First-principles data

Crystal, Space group, System, Theory, Remark, ²⁷Al nuclear quadrupole coupling constant (NQCC) [MHz], η, Voronoi spin population of the atom [electrons], Local s-channel spin population (PAW-sphere projection) [electrons], Atomic p spin population ρp (PAW sphere) [electrons], Integrated d spin density inside the atomic PAW sphere [electrons]
wurtzite AlN, P63mc, "Ti on Al's site next to interstitial H, charge +1, spin 1/2, about Cs symmetry, nucleus: Al with 4 N at 1.88 to 1.90 Å, 3.21 Å from the atom with the most spin", HSE06, this charge is never the stable one, -1.64, 0.14, 0.008, 0.002, 0.003, 0.001